Calculations on MnFeCo3Ni3 (#99) with DFT (r2SCAN) yield an electronic density of states near the Fermi level (within about 0.2 eV) of 0.646 states/eV per atom, a spin polarization near E_F of -53.30 % and a maximum local spin moment of 3.328 Bohr magnetons.
Calculations on ZrSi2N4 (Pm) (-2% uniaxial strain along [100]) with DFT (PBE) yield an a-axis length of 7.699 Å, a b lattice parameter of 3.092 Å, a lattice constant c of 7.890 Å, a calculated density of 3.925 g cm⁻³, a mean NN distance of 1.798 Å and a smallest first-neighbour distance of silicon of 1.712 Å.